C₂₄H₃₂Br₂N₄O₆ (P-1) by r2SCAN+SOC -> valence-band spin-splitting energy 0.00 meV, valence-band spin-splitting constant 0.00 eV Å, conduction-band spin splitting 0.00 meV, SOC-induced spin-splitting parameter α (conduction band) 0.00 eV Å
Sc6Pd2In (Immm) by r2SCAN -> nearest-neighbour Sc–Pd distance 2.60 angstrom, nearest-neighbour Sc–In distance 2.95 angstrom
Hf₂TiPt₄Sb₄ (I-42m) by r2SCAN -> electron effective mass mn* (density of states) 0.42 m_e, effective density of states for electrons at room temperature 6.9e+18 cm^-3, splitting between the lowest and second-lowest conduction bands 0.12 eV, effective mass of holes 0.46 m_e, density of states effective mass of holes 1.5 m_e, 300 K effective density of valence-band states NV 4.8e+19 cm^-3
LiPrTiO₄ (P4/nmm) by HSE06 (remark: 4f levels left out) -> calculated energy gap 4.05 eV
Ba₃Sr₂LaTe₆ (C2/m) by r2SCAN+rVV10 -> Ba 5p orbital occupancy per atom 6.0, centroid of the occupied Ba 5p PDOS (EF = 0) -14.69 eV, La 5d orbital occupancy per atom 2.0, La 4f orbital occupancy per atom 0.2, centroid of the occupied La 4f PDOS (EF = 0) -2.88 eV, Te 5s orbital occupancy per atom 1.8
GdCu₂InO₄ (P-3m1) by r2SCAN -> Gd 5d orbital occupancy per atom 1.3, barycentre of the filled part of the Gd 5d band referenced to the valence band edge Ev -3.97 eV, Gd 4f orbital occupancy per atom 7.1, barycentre of the filled part of the Gd 4f band referenced to the valence band edge Ev -3.24 eV, Cu 3d orbital occupancy per atom 9.6, barycentre of the filled part of the Cu 3d band referenced to the valence band edge Ev -1.06 eV
IrPt₂Sn₄ (R-3m) by r2SCAN -> Ir 5d orbital occupancy per atom 8.2, centroid of the occupied Ir 5d PDOS (EF = 0) -2.62 eV, Pt 5d orbital occupancy per atom 9.0, centroid of the occupied Pt 5d PDOS (EF = 0) -3.89 eV, Sn 5s orbital occupancy per atom 1.5, centroid of the occupied Sn 5s PDOS (EF = 0) -7.65 eV
C₁₃H₁₁N₃O₅ (P2₁) by r2SCAN+rVV10 -> calculated energy gap 2.41 eV
Sc₈Ga₂Sn (C2/m) by r2SCAN -> bulk elastic modulus 69 GPa
Zn₃Al₇ (C2/m) by r2SCAN -> shear modulus 33.1 GPa, modulus of elasticity in tension 88.4 GPa, lateral contraction ratio ν 0.34, crystal density 4.09 g cm⁻³, modulus of hydrostatic compression 89.6 GPa, universal elastic anisotropy index 0.02
BaSrAg (C2/m) by r2SCAN -> Ba-5d N(EF) per eV per Ba atom 1.20, Sr-4d N(EF) per eV per Sr atom 0.93, Ag-4d N(EF) per eV per Ag atom 0.039
CaMg₃In₄ (P4/mmm) by r2SCAN -> atomic volume 24.0 Å3/atom
MnGe₃Br₈ (R-3m) by r2SCAN+U+rVV10 -> valence-band hole effective mass within the ab plane 2.4 m_e, mh* (∥ c) 3.1 m_e
Sc₄RhZn₂In (R-3m) by r2SCAN -> calculated energy gap 0.00 eV
Ba₂Pt₂Ga₃Sn (Cm) by r2SCAN -> 11 component of the elastic stiffness tensor in Voigt notation 75.6 GPa, 12 component of the elastic stiffness tensor in Voigt notation 37.8 GPa, 13 component of the elastic stiffness tensor in Voigt notation 40.7 GPa, 22 component of the elastic stiffness tensor in Voigt notation 121 GPa, 23 component of the elastic stiffness tensor in Voigt notation 59.2 GPa, 33 component of the elastic stiffness tensor in Voigt notation 92.0 GPa
ZrTiSnC (P6₃mc) by r2SCAN -> Sn 5p orbital occupancy per atom 2.8, centroid of the occupied Sn 5p PDOS (EF = 0) -3.27 eV, C 2p orbital occupancy per atom 3.3, centroid of the occupied C 2p PDOS (EF = 0) -3.59 eV
SmPdHg (P-62m) by r2SCAN -> shear modulus 26.9 GPa, modulus of elasticity in tension 73.7 GPa, lateral contraction ratio ν 0.37, crystal density 11.4 g cm⁻³, modulus of hydrostatic compression 92.3 GPa, universal elastic anisotropy index 0.24
GaPaI₆ (C2/m) by r2SCAN+rVV10 -> calculated Eg^dir (with SOC) 0.87 eV
CrSI (Pmmn) by HSE06 -> calculated minimum direct band gap 1.53 eV, calculated band gap in the presence of spin-orbit coupling 1.25 eV
YZr₂Zn₉ (R-3m) by r2SCAN -> Drude plasma energy ħΩ_p 3.89 eV, Fermi-surface rms average of vF 4.77 ×10⁵ m/s, ρ0 × λ 16.8 ×10⁻¹⁶ Ω m², minimum plasma energy ħω_p 3.88 eV, maximum plasma energy ħω_p 3.89 eV, resistivity scaling figure of merit ρλ for the best axis 16.8 ×10⁻¹⁶ Ω m²
CaLaIn2 (I4/mmm) by r2SCAN -> spectral extent of optical hyperbolicity 0.00 eV, absorptive part ε2 of the interband dielectric function averaged from 800 to 2500 nm 33
Li₂ScPuTe₄ (P2/m) by r2SCAN+rVV10 -> barycentre of the filled part of the Te 5s band referenced to the valence band edge Ev -10.79 eV, Te 5p orbital occupancy per atom 4.7, barycentre of the filled part of the Te 5p band referenced to the valence band edge Ev -2.40 eV
ScRhSn₄ (I4/mcm) by r2SCAN -> Drude plasma energy ħΩ_p 2.91 eV, Fermi-surface rms average of vF 4.59 ×10⁵ m/s, ρ0 × λ 28.5 ×10⁻¹⁶ Ω m², minimum plasma energy ħω_p 2.86 eV, maximum plasma energy ħω_p 2.93 eV, resistivity scaling figure of merit ρλ for the best axis 28.4 ×10⁻¹⁶ Ω m²
pašavaite (Pd₃Pb₂Te₂) by r2SCAN -> real part of the dielectric function at 633 nm 5.0, ε2 at 633 nm 18